Th at the Σ3 symmetric tilt boundary with (112) boundary plane and [1-10] tilt axis in fcc Ir (on an Ir site at a distance of 3.7 Å from the grain boundary plane, 1 solute atom per 0.72 nm² of boundary) was studied in r2SCAN (remark: this method missed its lab check), where its impurity segregation energy with respect to the substitutional position in bulk Ir (negative = attractive) equals -0.09 eV.